Computed values

compound & system & theory & result \\
\hline
[Ce(SO4)(OH)(H2O)6] in water & dodecahedral, doublet, ligand bound by 1 sulfuryl O; ligand, in any protonation state: sulfate & B3LYP-D4/C-PCM with no outer waters & O-H bond length of the most positive H 0.970 Å; zero-point energy 449.6 kJ/mol; coordination number of Ce 8 \\
aqueous-phase [Ni(C2H3N3)(H2O)5]2+ & octahedral, triplet, ligand bound by 1 ring N, protonated at ring N; ligand, in any protonation state: 1,2,4-triazole & B3LYP-D4/C-PCM with no outer waters & O-H bond length of the most positive H 0.971 Å; zero-point energy 489.1 kJ/mol; coordination number of Ni 6 \\
[BF2(OH)(H2O)] in water & singlet, tetrahedral structure & B3LYP-D4/C-PCM with no outer waters & O-H bond length of the most positive H 0.976 Å; zero-point energy 128.7 kJ/mol; coordination number of B 4 \\
aqueous [ZrF2(OH)3(H2O)]⁻ ion & S = 0 state in an octahedral environment & B3LYP-D4/C-PCM with no outer waters & O-H bond length of the most positive H 0.971 Å; zero-point energy 164.1 kJ/mol; coordination number of Zr 6 \\
[WO2(HPO4)(H2PO4)(OH)(H2O)]2- (solvent: water) & distorted octahedral, singlet, ligand bound by 2 phosphoryl O, protonated at phosphoryl O ×3; ligand, in any protonation state: phosphate & B3LYP-D4/C-PCM with no outer waters & O-H bond length of the most positive H 0.973 Å; zero-point energy 289.4 kJ/mol; coordination number of W 6 \\
aqueous [NbO(OH)4(H2O)]⁻ ion & distorted octahedral singlet complex & B3LYP-D4/C-PCM with no outer waters & O-H bond length of the most positive H 0.970 Å; zero-point energy 200.4 kJ/mol; coordination number of Nb 6 \\
[Bi(SO4)(H2O)6]⁺(aq) & capped trigonal prismatic, singlet, ligand bound by 1 sulfuryl O; ligand, in any protonation state: sulfate & B3LYP-D4/C-PCM with no outer waters & O-H bond length of the most positive H 0.973 Å; zero-point energy 426.0 kJ/mol; coordination number of Bi 7 \\
[Cd(C3H4N2)(OH)(H2O)4]⁺(aq) & octahedral, singlet, ligand bound by 1 ring N, protonated at ring N; ligand, in any protonation state: imidazole & B3LYP-D4/C-PCM with no outer waters & O-H bond length of the most positive H 0.970 Å; zero-point energy 469.8 kJ/mol; coordination number of Cd 6 \\